First-principles data

* F12Fe3Li4 (P312): r²SCAN+U (remark: the magnetic order is undecided) total magnetic moment per atom 0.00 μB per atom
* CoTaTe2 (P21/c): DFT (r2SCAN) total magnetic moment per atom 0.00 μB per atom
* AgVO3 (I-4): DFT-PBE total magnetic moment per atom 0.00 μB per atom
* Br2Cl2CrCs (C2/c): DFT-PBE total magnetic moment per atom 0.50 μB per atom
* SnTaOF5 (P-1): r²SCAN+rVV10 total magnetic moment per atom 0.00 μB per atom
* lithium cobalt dioxide (LiCoO2) (Pmma): DFT (r2SCAN) total magnetic moment per atom 0.00 μB per atom
* AlNbTi2 (Fm-3m): DFT (r2SCAN) total magnetic moment per atom 0.00 μB per atom
* zinc telluride (ZnTe) (P6422): r²SCAN+rVV10 total magnetic moment per atom 0.00 μB per atom
* rock-salt thorium nitride (Fm-3m): DFT (r2SCAN) total magnetic moment per atom 0.00 μB per atom
* AlVO4 (Cmcm): DFT (r2SCAN) total magnetic moment per atom 0.00 μB per atom
* Li6Pt2Sn (R-3m): DFT (r2SCAN) total magnetic moment per atom 0.00 μB per atom
* Fe6GaGe (Fm-3m): DFT (r2SCAN) total magnetic moment per atom 1.87 μB per atom